Calculated properties

Q: What does HSE06 give for S incorporated on the O site in amorphous Al2HfO5 (remark: this method missed its lab check; a learned potential made the glass; only 2 of 6 sites gave a value)?
A: The std. dev. over sites, vertical level vs. VBM, +1 → +2 is 0.19 eV and the std. dev. over sites, vertical level vs. VBM, -1 → 0 is 0.53 eV.

Task: estimate the HSE06 result for B on Si's site in amorphous Si3N4 (remark: this method missed its lab check in oxides; a learned potential made the glass; only 3 of 6 sites gave a value).
Answer: std. dev. over sites, vertical level vs. VBM, 0 → -1 0.25 eV

Task: estimate the HSE06 result for B incorporated on the Si site in amorphous SiO2 (remark: this method missed its lab check; a learned potential made the glass; HSE06 spreads holes too much in silica).
Answer: std. dev. over sites, vertical level vs. VBM, 0 → -1 0.58 eV and std. dev. over sites, vertical level vs. VBM, -1 → 0 0.05 eV

Task: estimate the HSE06 result for the Ag interstitial in amorphous Si2N2O (remark: this method missed its lab check in oxides; a learned potential made the glass; only 3 of 6 sites gave a value).
Answer: std. dev. over sites, vertical level vs. VBM, +1 → 0 0.34 eV

Task: estimate the HSE06 result for Mo incorporated on the Hf site in amorphous Hf2Si2N2O5 (remark: this method missed its lab check in oxides; a learned potential made the glass).
Answer: std. dev. over sites, vertical level vs. VBM, +2 → +1 0.39 eV, std. dev. over sites, vertical level vs. VBM, +1 → 0 0.43 eV, std. dev. over sites, vertical level vs. VBM, 0 → +1 0.41 eV, std. dev. over sites, vertical level vs. VBM, 0 → -1 0.16 eV and std. dev. over sites, vertical level vs. VBM, -1 → 0 0.48 eV

Q: What does HSE06 give for C on Si's site in amorphous HfSiO4 (remark: this method missed its lab check; a learned potential made the glass; only 3 of 6 sites gave a value)?
A: The std. dev. over sites, vertical level vs. VBM, -1 → 0 is 1.83 eV.

Task: estimate the HSE06 result for a missing Al atom in amorphous Al2O3 (remark: this method missed its lab check; a learned potential made the glass).
Answer: std. dev. over sites, vertical level vs. VBM, -2 → -3 0.54 eV and std. dev. over sites, vertical level vs. VBM, -3 → -2 0.34 eV

Task: estimate the HSE06 result for a missing O atom in amorphous InGaZnO4 (remark: this method missed its lab check; a learned potential made the glass; only 2 of 12 sites gave a value).
Answer: std. dev. over sites, vertical level vs. VBM, +1 → 0 0.07 eV and std. dev. over sites, vertical level vs. VBM, -2 → -1 0.48 eV

Task: estimate the HSE06 result for the Au interstitial in amorphous ZrO2 (remark: this method missed its lab check; a learned potential made the glass).
Answer: std. dev. over sites, vertical level vs. VBM, +3 → +2 0.42 eV, std. dev. over sites, vertical level vs. VBM, +2 → +3 0.26 eV, std. dev. over sites, vertical level vs. VBM, +2 → +1 0.39 eV, std. dev. over sites, vertical level vs. VBM, +1 → +2 0.16 eV, std. dev. over sites, vertical level vs. VBM, 0 → +1 0.22 eV and std. dev. over sites, vertical level vs. VBM, 0 → -1 0.16 eV

Task: estimate the HSE06 result for P on O's site in amorphous Ta2O5 (remark: this method missed its lab check; a learned potential made the glass).
Answer: std. dev. over sites, vertical level vs. VBM, 0 → +1 0.73 eV, std. dev. over sites, vertical level vs. VBM, 0 → -1 0.28 eV and std. dev. over sites, vertical level vs. VBM, -1 → 0 0.33 eV

Task: estimate the HSE06 result for interstitial Cu in amorphous Y2O3 (remark: this method missed its lab check; a learned potential made the glass).
Answer: std. dev. over sites, vertical level vs. VBM, +3 → +2 0.24 eV, std. dev. over sites, vertical level vs. VBM, +2 → +1 0.41 eV, std. dev. over sites, vertical level vs. VBM, +1 → +2 0.27 eV, std. dev. over sites, vertical level vs. VBM, 0 → +1 0.39 eV, std. dev. over sites, vertical level vs. VBM, 0 → -1 0.16 eV and std. dev. over sites, vertical level vs. VBM, -1 → 0 0.28 eV

Q: What does HSE06 give for Co incorporated on the Ge site in amorphous GeO2 (remark: this method missed its lab check; a learned potential made the glass)?
A: The std. dev. over sites, vertical level vs. VBM, +1 → 0 is 0.66 eV, the std. dev. over sites, vertical level vs. VBM, 0 → -1 is 0.11 eV, the std. dev. over sites, vertical level vs. VBM, -1 → 0 is 0.30 eV and the std. dev. over sites, vertical level vs. VBM, -2 → -1 is 0.46 eV.

Task: estimate the HSE06 result for Ni incorporated on the La site in amorphous La2O3 (remark: this method missed its lab check; a learned potential made the glass; often inside a band).
Answer: std. dev. over sites, vertical level vs. VBM, -1 → -2 0.53 eV

Q: What does HSE06 give for Cu incorporated on the Si site in amorphous Si4N2O5 (remark: this method missed its lab check in oxides; a learned potential made the glass; HSE06 spreads holes too much in silica)?
A: The std. dev. over sites, vertical level vs. VBM, -1 → -2 is 0.71 eV and the std. dev. over sites, vertical level vs. VBM, -2 → -1 is 0.51 eV.

Q: What does HSE06 give for the Cl interstitial in amorphous Sc2O3 (remark: this method missed its lab check; a learned potential made the glass; only 3 of 6 sites gave a value)?
A: The std. dev. over sites, vertical level vs. VBM, +1 → 0 is 0.33 eV.

Q: What does HSE06 give for P incorporated on the O site in amorphous LaAlO3 (remark: this method missed its lab check; a learned potential made the glass; only 3 of 6 sites gave a value)?
A: The std. dev. over sites, vertical level vs. VBM, +1 → 0 is 0.15 eV.